{"formula": "amorphous InGaZnO4 (cooled at 3 K/ps)", "case": "O atom (bonded to 1 In, 1 Ga and 2 Zn; 3.84 Å from the defect) at an O vacancy holding two H (charge 0; as two H on metals; the missing O was bonded to 3 Ga; nearest metals Ga at 1.6 Å, Ga at 2.1 Å, Ga at 2.8 Å, Ga at 2.9 Å and Zn at 3.3 Å)", "xc": "HSE06 on r²SCAN geometries", "remark": "such values missed their lab check; a learned potential made the glass; includes a lasting rearrangement of the glass", "¹⁷O QCC (C_Q) [MHz]": -3.01}